Computed values

[DD-RSH-CAM] MgSeO₃ [Pnma], F atom occupying an O lattice site (F_O), 8d: 0.18, 0.08, 0.36: transition level above valence band (+1/0) = 3.15 eV, transition level below conduction band (+1/0) = 3.95 eV, transition level above valence band (0/-1) = 4.58 eV, transition level below conduction band (0/-1) = 2.52 eV